Computed values

[PBEsol] Ni5Pd3Si2Ge6 (Pm): density of states within about 0.4 eV of the Fermi level = 0.323 states/eV per atom, energy of mixing from Pd4SiGe3 and Ni4SiGe3 in the P21/m structure = 26.95 meV/atom
[PBE] Pt2CuAl (P4/mmm): density of states within about 0.4 eV of the Fermi level = 0.224 states/eV per atom
[LAK] cubic Laves phase SrPd2 (Fd-3m), Ba incorporated on the Sr sublattice, x_Ba = 25%: density of states within about 0.4 eV of the Fermi level = 0.351 states/eV per atom
[vdW-DF-cx] ordered Cd0.6Zn0.4O (R-3m), neutral Cd-on-Zn antisite defect, calculated in a cell of 30 atoms: density of states within about 0.4 eV of the Fermi level = 0.026 states/eV per atom
[PBEsol] ordered CdS0.5Se0.5 (P4/mmm), As incorporated on the S sublattice, x_As = 25% (remark: doubtful): density of states within about 0.4 eV of the Fermi level = 0.306 states/eV per atom
[MS2] palladium silicide (I4/mmm), biaxially strained by +1.5% in the (001) plane: density of states within about 0.4 eV of the Fermi level = 0.407 states/eV per atom
[PBEsol] ordered Hf0.25Zr0.5Ti0.25Si (Pm), neutral Ti vacancy, calculated in a cell of 32 atoms: density of states within about 0.4 eV of the Fermi level = 0.399 states/eV per atom
[PBE] WVS3Se (P3m1), neutral S-on-W antisite defect, calculated in a cell of 24 atoms: density of states within about 0.4 eV of the Fermi level = 0.447 states/eV per atom, spin polarisation near the Fermi level = -9.71 %, net spin moment of the cell = 3.134 μB, largest spin moment on one atom = 0.917 μB
[rSCAN] TiTa2NbC4 (P2/m): density of states within about 0.4 eV of the Fermi level = 0.294 states/eV per atom
[PBE] NiIr2Si6 (Immm): density of states within about 0.4 eV of the Fermi level = 0.250 states/eV per atom, shear modulus (Hill average) = 45.56 GPa, Young's modulus (Hill average) = 125.6 GPa, highest zone-centre vibration of the computed cell = 381.8 cm⁻¹
[PBE] CuBrI (P-4m2) (remark: doubtful): density of states within about 0.4 eV of the Fermi level = 0.948 states/eV per atom
[LDA (VWN)] TiMoTe4 (P-6m2), biaxially strained by +1.5% in the (0001) plane: density of states within about 0.4 eV of the Fermi level = 0.421 states/eV per atom
[WC] NiPd2Sb4 (Cm): density of states within about 0.4 eV of the Fermi level = 0.487 states/eV per atom, energy of mixing from Ni3Sb4 and Pd3Sb4 in the C2/m structure = 16.64 meV/atom
[r²SCAN] Hf3Nb2C5 (C2/m), neutral Nb vacancy, calculated in a cell of 30 atoms: density of states within about 0.4 eV of the Fermi level = 0.266 states/eV per atom
[LDA] IrIn2 (Fddd): density of states within about 0.4 eV of the Fermi level = 0.550 states/eV per atom
[r²SCAN] TaNbN (P31m): density of states within about 0.4 eV of the Fermi level = 0.373 states/eV per atom
[PBE+D3(BJ)] Si5C3Ge2 (Cm), neutral Ge-on-Si antisite defect (site 3 of 3), calculated in a cell of 30 atoms: density of states within about 0.4 eV of the Fermi level = 0.157 states/eV per atom
[r²SCAN] Zr2Ti2CN3 (R-3m), H incorporated on the N sublattice (next to 3 Ti and 3 Zr), 1 of 12 replaced: density of states within about 0.4 eV of the Fermi level = 0.322 states/eV per atom
[PBE] Au2Cu (P-3m1), neutral N interstitial, calculated in a cell of 27 atoms (remark: doubtful): density of states within about 0.4 eV of the Fermi level = 0.372 states/eV per atom
[PBEsol] Ta4BC (P4/mcc), V substituting for Ta, 1 in 16 (remark: doubtful: the cells may differ in a second way, such as a distortion that only some of them made, so their differences needn't come from the stated change): density of states within about 0.4 eV of the Fermi level = 0.452 states/eV per atom
[PBE] γ-Nb4N3 (I4/mmm), S incorporated on the N sublattice (site 1 of 2), 1 of 15 replaced: density of states within about 0.4 eV of the Fermi level = 0.433 states/eV per atom
[LDA] γ-iron orthosilicate (Fd-3m): density of states within about 0.4 eV of the Fermi level = 0.418 states/eV per atom, spin polarisation near the Fermi level = -88.46 %, largest spin moment on one atom = 3.523 μB; vs measured: Fe2SiO4 (fayalite, Pnma): ordered moment 3.83 μB (for Fe, 35 K, M2 site, neutron diffraction)
[PBE] ordered Al0.25In0.75Sb (Pm-3m) (remark: doubtful): density of states within about 0.4 eV of the Fermi level = 0.554 states/eV per atom
[PBEsol] La2Al3Si (P-6m2), neutral C interstitial, calculated in a cell of 24 atoms: density of states within about 0.4 eV of the Fermi level = 0.460 states/eV per atom